| Crystal | Space group | System | Method | Remark | Result |
|---|---|---|---|---|---|
| the reaction Zr(N(CH3)2)3(Cp)* + H* → Zr(N(CH3)2)2(Cp)* + HN(CH3)2* on Al-terminated D023-ZrAl3(110) | - | - | harmonic transition-state theory on r2SCAN+rVV10//rev-vdW-DF2 | the same calculation in rev-vdW-DF2 missed its lab check on barriers; the saddle is only one stage's, and another may be higher; DFT didn't follow the whole path | log10 of the site-normalized forward rate constant in s⁻¹ at unit coverages, 200 °C 0.9; log10 of the site-normalized forward rate constant in s⁻¹ at unit coverages, 300 °C 3.0; log10 of the site-normalized forward rate constant in s⁻¹ at unit coverages, 400 °C 4.5; log₁₀(k_−1/s⁻¹), reverse step, per site with θ = 1 for each reacting adsorbate, T = 300 °C -8.4 |
| an adlayer of EtCp on Al-terminated NiAl(100) | - | 1.0 nm² cell | optB88-vdW//rev-vdW-DF2 | not checked against measurements | average formation energy per adsorbate at a coverage of 1.0 nm⁻², relative to gas-phase CH₄ and H₂ 4.58 eV; average formation energy per adsorbate at a coverage of 2.0 nm⁻², relative to gas-phase CH₄ and H₂ 4.66 eV; average formation energy per adsorbate at a coverage of 3.0 nm⁻², relative to gas-phase CH₄ and H₂ 4.87 eV; average formation energy per adsorbate at a coverage of 4.0 nm⁻², relative to gas-phase CH₄ and H₂ 5.56 eV |
| zinc-blende gallium antimonide | - | sulfur-on-antimony substitution, charge +1, defect conc. 1E20 cm-3, w/o free-carrier scattering | r2SCAN + T-matrix and Boltzmann transport | this method missed its lab check on dopants that give free carriers; the defect's scattering is probably a little low | avg. phonon-defect scattering rate (ΔIFC only, f = 0.5 THz) 0.010 ns⁻¹; avg. phonon-defect scattering rate (ΔIFC only, f = 1 THz) 0.25 ns⁻¹; avg. phonon-defect scattering rate (ΔIFC only, f = 1.5 THz) 5.4 ns⁻¹; avg. phonon-defect scattering rate (ΔIFC only, f = 2 THz) 29 ns⁻¹; avg. phonon-defect scattering rate (ΔIFC only, f = 3 THz) 53 ns⁻¹ |
| gaseous LaCl3(OH2) | - | name: aquatrichlorolanthanum | binary-encounter-Bethe (BEB) theory on G0W0 levels//ωB97X-D3(BJ) | not checked against measurements | total electron-impact ionization cross section at the peak 18.5 Å²; electron energy at the ionization cross section maximum 68 eV |
| non-crystalline In–Ga–Zn oxide with [In]:[Ga]:[Zn] = 5:1:6 | - | O atom (neighbours Zn at 1.91 Å (which has 5 O), Zn at 1.93 Å (5 O), Zn at 1.95 Å (5 O), Ga at 2.08 Å (5 O); 3.65 Å from the defect) at an O vacancy holding one H (charge +1; as H on metal; the missing O was bonded to 2 In and 2 Zn; nearest metals Zn at 2.0 Å, In at 2.1 Å, In at 2.1 Å, Ga at 3.7 Å and Ga at 3.7 Å) | HSE06 ΔSCF on r2SCAN geometries | not checked against measurements; a learned potential made the glass; includes a lasting rearrangement of the glass; without the cell's charged background, about 0.2 eV higher per unit of positive charge | oxygen 1s core-level binding energy minus its mean value in the film without defects -0.42 eV |
| MoC | P-6m2 | Au on Mo's site, rich limits set by the pure elements or spontaneous vacancies, ignoring other compounds | optB86b-vdW on r2SCAN geometries | not checked against measurements | Au impurity formation energy in the Mo-rich limit, referenced to bulk Au 4.85 eV; Au impurity formation energy in the C-rich limit, referenced to bulk Au 4.40 eV |
| fourth transition state in the aqueous cleavage of the Ge-N bond of GeF3-NHGe(OH)3 (a cluster model of the oxidised surface of a nitride of Ge) by F⁻ | - | 3 further explicit waters, etchant at 1 mol/L, associative path; at this point: Ge-N breaks | ωB97M-V/SMD//B3LYP-D4 | - | intrinsic atomic orbital (IAO) charge on the Ge center 1.89 e; IAO partial charge of the leaving nitrogen atom -0.98 e |
| hydroxylated anatase TiO₂(001) surface (4.7 terminal OH/nm²) | - | C atom (bonded to H and 2 N) of intact adsorbed imidazole, adsorption density 0.78 nm⁻² | HSE06 ΔSCF on r2SCAN+rVV10 geometries | not checked against measurements; the real surface's full reconstruction is left out | core-level C 1s binding-energy shift (relative to C bonded to H and 2 N in gaseous imidazole) 0.36 eV |
| the gas-phase insertion HfF4 + GeH2 → Hf(GeH2F)F3 | - | - | r2SCAN-D4//ωB97X-D3(BJ) | the same calculation in ωB97M-V missed its lab check on transition metals' reaction enthalpies; the bond is only partly broken in the product | enthalpy change of the reaction at 298 K -72.4 kJ mol⁻¹ |
| amorphous ternary oxide containing gallium and zinc in a mole ratio of 1 to 1 | - | O atom (of a hydroxyl; neighbours Ga at 1.98 Å (which has 5 O), Zn at 2.08 Å (5 O), Zn at 2.25 Å (5 O); H at 0.983 Å; 0.98 Å from the defect) at interstitial H (charge +1; as a hydroxyl; nearest metals Zn at 2.5 Å, Ga at 2.5 Å, Zn at 2.5 Å, Zn at 2.6 Å and Ga at 2.8 Å), broadening of 1 eV, energy axis shifted so the ZnO peak matches experiment | LAK with a full core hole on r2SCAN geometries | not checked against measurements; a learned potential made the glass; includes a lasting rearrangement of the glass | O K-edge absorption cross section at the 1st of 2 peaks 1.26 Mb; peak absorption cross section at the oxygen K edge (2nd peak out of 2) 0.97 Mb |
| rhombohedral perovskite lanthanum aluminate | - | defect pair of a magnesium-on-aluminum substitution and a hydrogen interstitial defect, charge -2, C1 symmetry, local vibrational mode: the highest of 3 | PBEsol at r2SCAN's lattice | may depend on the cell's size and k-points | vibrational frequency in the harmonic approximation 1789 cm^-1 |
| clean bixbyite In₂O₃(111) surface | - | Cl atom (in Cl4Ta; bonded to Ta, and to In of the surface; Cl-Ta 2.85 Å, Cl-surface In 2.52 Å) of reacted TaCl5 (split into Cl4Ta (on In and O) and Cl (on In)), adsorption density 0.56 nm⁻² | r2SCAN ΔSCF on r2SCAN+rVV10 geometries | its lab check passed, but had no case like this; other products may be lower | Cl 2p3/2 core ionization energy (relative to the vacuum level of the surface with no adsorbate, calibrated using one experimental peak) 203.44 eV |
| alpha-alumina | R3̄c, #167 | defect pair of a carbon-on-aluminum substitution and a fluorine-on-oxygen substitution, charge +1, spin 1/2, about C1 symmetry, nucleus: C with 3 O at 1.39 to 1.40 Å, part of the defect and with the most spin | DD-PBE0 on HSE06 geometries | - | isotropic ¹³C hyperfine coupling constant 397 MHz; ¹³C anisotropic hyperfine parameter b (A∥ = a + 2b) 81.1 MHz; atomic spin population (Voronoi partitioning) 0.687 electrons |
| HCOOH(ads) → HCOO(ads) + H(ads) on acetylacetonate-covered Ru(101̄5) (1.8 ligands/nm²) | - | 1.69 nm² cell, acac: acetylacetonate | RPBE//rev-vdW-DF2 | not checked against measurements | surface reaction energy ΔE, each adsorbate in its own cell -1.33 eV |
| gas-phase dissociative electron attachment e⁻ + Ti(GeH3)(NMe2)3 → Ti(GeH3)(NMe2)2⁻ + NMe2 | - | - | B2GP-PLYP-D3(BJ)//ωB97X-D3(BJ) | not checked against measurements | thermodynamic threshold (T = 0 K) 3.16 eV |
| hydroxylated (0001) surface of hexagonal La₂O₃ with 10.0 OH groups per nm² | - | Mo atom (bonded to 6 F, and to O of the surface) of intact adsorbed MoF6, adsorption density 0.83 nm⁻² | r2SCAN ΔSCF on r2SCAN+rVV10 geometries | not checked against measurements; one of several forms of this termination; the surface is metastable, as it has a lower form; a bond of the surface opens; a little less sure, as it converged slowly; less sure for a transition metal in a compound | E_B(Mo 3d5/2) − E_B(Mo 3d5/2 of Mo bonded to 6 F in gas-phase MoF₆) -6.17 eV; final-state contribution to the Mo 3d5/2 core-level shift relative to Mo bonded to 6 F in gas-phase MoF₆ -2.80 eV |